compound	space group	system	functional	basal-plane resistivity due to electron-phonon scattering at 300 K [uOhm cm]	e-ph resistivity at 300 K (I ∥ c) [uOhm cm]	λ	electron mean free path (EMFP) at 300 K [nm]
Ba2CaAu intermetallic	P4/mmm	fixed Ba2SrAu cell	r2SCAN	35.91	42.10	0.343	7.025